| Formula | Space group | System | Functional | Calculated band gap [eV] |
|---|---|---|---|---|
| CaWO4 | I41/a | +2.25% shear strain between [001] and [110] | DD-r2SCANH | 7.02 |
| rhombohedral CsGeCl3 | R3m | - | TPSS | 2.39 |